Computed values

- monoclinic Ag4In5 (C2/m): v2-sregTM electronic DOS in a window of about ±0.2 eV centered on the Fermi energy 0.341 states/eV per atom
- tetragonal Ge2Ni7Si (I4/mmm): PET-OMat-S (machine-learned potential) (remark: without LO-TO splitting) highest-frequency Γ mode without LO–TO splitting 322 cm⁻¹
- monoclinic PtSe8SnTi2 (C2/m), two-dimensional (2D) nanosheet, 1 ML: rVV10 heat of formation -0.54 eV/atom
- hexagonal AlN3Ti4 (P63/mmc), W substitutional on Al, W doping level: 12.5%: r²SCAN lattice parameter a 2.978 Å, lattice parameter c 23.45 Å, mean dopant-site bond length (CN = 12) 2.903 Å, ΔV/V (per-atom volumes) 0.022 %
- orthorhombic Si2TiW(100) surface (Pmn21), slab thickness = 6.0 Å: r²SCAN γ_surf 1.94 J/m2
- SnAs (tin monoarsenide), (10-10)-oriented film, around 10 angstroms thick, outermost arsenic swapped out for phosphorus: r²SCAN electronic DOS in a window of about ±0.2 eV centered on the Fermi energy 0.393 states/eV per atom
- monoclinic Ge2Si5Sn5 (Pm): optPBE-vdW (remark: doubtful) electronic DOS in a window of about ±0.4 eV centered on the Fermi energy 0.108 states/eV per atom
- cubic CrRh3 (Pm-3m), Cd substitutional on Cr, 1 of 8 replaced: MGGAC electronic DOS in a window of about ±0.4 eV centered on the Fermi energy 0.954 states/eV per atom, electron spin polarization in an energy window around E_F 22.89 %, cell spin magnetic moment 13.33 Bohr magnetons, largest atomic spin magnetic moment 3.010 Bohr magnetons